* amorphous In-Ga-Zn oxide (In:Ga:Zn = 1:2:1), In atom (with a share of the trapped electrons; neighbours O at 2.11, 2.22 and 2.59 Å; nearest metal Zn at 2.64 Å; 3.1 Å from the defect) at interstitial H (charge -1; as a hydroxyl; nearest metals In at 2.6 Å, In at 2.6 Å, Ga at 2.7 Å, Ga at 2.8 Å and Ga at 3.0 Å): LAK on r²SCAN geometries (remark: such values missed their lab check, which had only other elements; a learned potential made the glass; metals trap two of the electrons, and in HSE06 such forms are almost never as stable as charge +1; includes a lasting rearrangement of the glass) ¹¹⁵In quadrupole coupling C_Q (eQV_zz/h) -532 MHz, EFG tensor asymmetry 0.69
* MoN (molybdenum nitride) [Pnma], dissolved Ir, chemical potentials bounded by the elemental phases or spontaneous vacancy formation, competing compounds not considered: PBEsol on r²SCAN geometries (remark: not checked against measurements; the perfect host can distort, which makes this less sure; this route is in doubt) equilibrium interstitial diffusion activation energy Q in the Mo-rich limit, measured from its lowest-energy site 7.28 eV, equilibrium interstitial diffusion activation energy Q in the N-rich limit, measured from its lowest-energy site 8.36 eV